We ran PBEsol on Mg(Sc) (next to 12 Al, 3 La and 1 Sc) in LaSc3Al8 (Cm) (1 in every 9 substituted) and found that its DOS within ~0.4 eV of E_F is 0.573 states/eV per atom. When SnAgAuInBi (P3m1) is calculated with r²SCAN, the DOS within ~0.4 eV of E_F is 0.367 states/eV per atom. We ran PBEsol on Nb(Zr) (16-fold site) in ZrCuAl2 (C2/m) (1 in every 9 substituted) and found that its DOS within ~0.4 eV of E_F is 0.306 states/eV per atom. When V(Sc)× in Sc2HfB6 (P6/mmm) (supercell size: 27 atoms) is calculated with HSE06, the DOS within ~0.4 eV of E_F is 0.177 states/eV per atom.